Computed values

formula & space group & case & functional & remark & electronic DOS in a window of about ±0.4 eV centered on the Fermi energy [states/eV per atom] \\
\hline
tetragonal YAsTe & P4/nmm, tetragonal & neutral Y antisite on the Te site, 48-atom host supercell & MS-PBEl & doubtful: the cells may differ in a second way, such as a distortion that only some of them made, so their differences needn't come from the stated change & 0.210 \\
monoclinic Mg$_6$Sn$_5$Bi & C2/m, monoclinic & - & PBEsol & - & 0.418 \\
Zr3Zn3N & Fd-3m & - & r2SCAN+SOC & - & 0.606 \\
hexagonal Au$_3$Ag$_2$Bi$_3$ & P6$_3$/mcm, hexagonal & Ag-site In, substituted fraction x = 1/8 & HSE06 & - & 0.322 \\